First-principles data

Task: estimate the r2SCAN+U result for mullite-type Bi2Ga2Al2O9.
Answer: bulk modulus 110 GPa

Task: estimate the DFT (r2SCAN) result for Bi1 O6 V1 Zn2 in Pnma.
Answer: bulk modulus 96 GPa

Q: What does DFT (r2SCAN) give for In3 O2 Sc9 in P-3m1?
A: The bulk modulus is 88 GPa.

Q: What does DFT (r2SCAN) give for Al1 Cu1 Se4 Zn2 in I-4?
A: The bulk modulus is 69 GPa.

Task: estimate the r2SCAN+rVV10 result for ZnSc2S4 in Fd-3m.
Answer: bulk modulus 85 GPa

Q: What does r2SCAN+U give for Ag2CrO2 in P-3m1?
A: The bulk modulus is 140 GPa.

Q: What does DFT (r2SCAN) give for Hf6PtC4 in Cmcm?
A: The bulk modulus is 207 GPa.

Task: estimate the DFT (r2SCAN) result for Au1 Tc5 Zr6 in Immm.
Answer: bulk modulus 175 GPa